{"formula": "gaseous Nb(OH)3", "case": "name: trihydroxoniobium", "xc": "binary-encounter-Bethe (BEB) theory on G0W0 levels//ωB97X-D3(BJ)", "remark": "not checked against measurements; a ground state's spin is unsure", "total electron impact ionisation cross-section at 8 eV [Å²]": 0.778, "total electron impact ionisation cross-section at 10 eV [Å²]": 1.51, "total electron impact ionisation cross-section at 12 eV [Å²]": 2.09, "total electron impact ionisation cross-section at 15 eV [Å²]": 3.59, "total electron impact ionisation cross-section at 20 eV [Å²]": 5.96, "total electron impact ionisation cross-section at 30 eV [Å²]": 9.12}
{"formula": "F-covered α-quartz SiO2(0001) at 9.7 F nm⁻²", "case": "etch step (*O)SiF3 + Cl(g) → *O• + SiClF3(g) (Cl• breaking the last Si-O back bond, from the Si side; once the site has reacted with 1 HF), cell area 1.44 nm²", "xc": "HSE06-D3(BJ)//r²SCAN+rVV10", "remark": "this method missed its lab check on barriers; semilocal DFT tends to lower or remove radicals' barriers", "activation energy Ea, referenced to the adsorbed state [eV]": 1.63, "reverse activation barrier relative to the adsorbed products [eV]": 0.51, "highest overall barrier between any state and a later state, with the desorption step counted [eV]": 1.63}
{"formula": "amorphous indium aluminum zinc oxide (In:Al:Zn = 3:1:2 in atomic ratio) with interstitial hydrogen", "xc": "HISS", "remark": "a learned potential made the glass; not checked against measurements; in r2SCAN it would probably ionise first at some sites", "standard deviation over sites of the lowest single-hop migration barrier for H moving between metal atoms, charge state -1 [eV]": 0.43}
{"formula": "gaseous As(SiH3)", "case": "name: (silyl)arsenic", "xc": "binary-encounter-Bethe (BEB) theory on G0W0 levels//ωB97X-D3(BJ)", "remark": "not checked against measurements", "E(σ_max) for electron-impact ionization [eV]": 54}
{"formula": "baddeleyite-type HfO2", "case": "Ba_Hf–Sn_Hf center, ground-state configuration in each charge state", "xc": "HSE06", "remark": "not checked against measurements", "E(1-/2-) - E_VBM [eV]": 1.73, "shift per unit pressure of the (-1/-2) defect level measured from the valence band edge, ET − EV [meV/GPa]": 14, "pressure coefficient of the depth of the (-1/-2) charge transition level below the conduction band edge [meV/GPa]": -13}
{"formula": "dissociative (e,2e) ionization of gas-phase RhCl(CO)3 to CO⁺ and neutral RhCl(CO)2", "xc": "CCSD(T)//ωB97X-D3(BJ)", "remark": "not checked against measurements", "0 K thermochemical threshold energy [eV]": 15.33}
{"formula": "hexagonal La2O3", "sg": "#164", "case": "N_O–H_i center, charge +1, spin 1/2, on the O site with 6 La at a mean 2.73 Å, about C1 symmetry, nucleus: La with 6 O at 2.32 to 2.76 Å and 1 N at 2.80 Å, 2.8 Å from the atom with the most spin", "xc": "HSE06", "remark": "this charge is never the stable one; the isotropic part lacks core polarization", "smallest-magnitude principal value of the HFC tensor A(¹³⁹La) [MHz]": -14.0, "¹³⁹La A-tensor principal component (intermediate in magnitude) [MHz]": -14.4, "eigenvalue of the ¹³⁹La hyperfine interaction tensor with the largest absolute value [MHz]": -17.4}
{"formula": "RuAl(110) (clean surface)", "case": "C atom (bonded to H and 2 C, and to Ru of the surface; one of 4 alike) of intact adsorbed phenol, adsorbed at a surface density of 1.00 × 10¹⁴ per cm²", "xc": "RPBE ΔSCF on r²SCAN+rVV10 geometries", "remark": "its lab check passed, but had no case like this", "C 1s core-level binding energy relative to EF (calibrated against one experimental peak) [eV]": 284.27}